First-principles data

SCAN gives Pb2HfSi3N8 [C2] (remark: doubtful: it includes the strain energy of another functional's geometry) a ΔH_mix relative to Pb3Si3N8 (C2) and Hf3Si3N8 (C2) of -28.43 meV atom⁻¹.